{"formula": "Nb3B2", "sg": "P4/mbm", "case": "(1 0 0) surface, 12.4 Å film", "xc": "r2SCAN+rVV10", "remark": "doubtful: it includes the strain energy of another functional's geometry", "surface energy σ [J/m2]": 3.52}